Calculated properties

* orthorhombic Zr₂Nb₂CN₃ in Cmmm, no. 65: PBEsol Θ_D (elastic) 685.5 K